Calculated properties

Calculations on the (10-11) surface of Nb4VS8 in P63/mmc (ending in 2 S over V, 2 S, 2 S and 4 Nb) with DFT (r2SCAN) yield a work function of 5.6 eV.
Calculations on VHfCl₆ in P3̄1c with r2SCAN+U+rVV10 yield an exfoliation energy of 12.3 meV/Å², an exfoliation energy of 51 meV/atom and a layer ionisation energy of 6.22 eV.
With r2SCAN+U, we obtain for the (001) surface of V₂CaO₄ in C222₁ (O-terminated, with V beneath, from the bulk band edges) an electron affinity of 3.1 eV.
Calculations on Mg(Y) in Ga₂Y₄O₉ in P2₁/c (Wyckoff position 4e (0.27, 0.1, 0.8), at the chemical potential limit most favorable to the defect) with r2SCAN with HSE06 band edges yield a formation energy with Fermi level at valence band top (charge +2) of 1.59 eV, a formation energy with Fermi level at valence band top (charge 0) of 2.12 eV and a formation energy with Fermi level at valence band top (charge -1) of 3.46 eV.
With r2SCAN with HSE06 band edges, we obtain for S on P's site in β-CdP2 in P43212 (site 8b at 0.02 0.02 0.63) a transition level above valence band (+1/0) of 1.50 eV, a transition level below conduction band (+1/0) of 0.64 eV, a transition level above valence band (0/-1) of 1.53 eV and a transition level below conduction band (0/-1) of 0.61 eV.
With hybrid DFT (HSE06), we obtain for Hᵢ-F(O) in hafnon (HfSiO₄) (remark: some electrons of F_O–H_i(-4) may be the host's own; the host may rearrange around F_O(-1)) a binding energy (positive if they attract) (Fermi level at the conduction band's bottom) of 0.32 eV.
Calculations on F on S's site in marcasite FeS2 in Pnnm with r2SCAN with HSE06 band edges yield an emission width at 300 K (hole capture at charge -1) of 0.27 eV.
With r2SCAN with HSE06 band edges, we obtain for interstitial Al in InAlP2 in P-4m2 (remark: further charges may be stable) a unpaired electrons (charge +3) of 0.00, a unpaired electrons (charge +2) of 1, a unpaired electrons (charge +1) of 0.00 and a unpaired electrons (charge -1) of 0.00.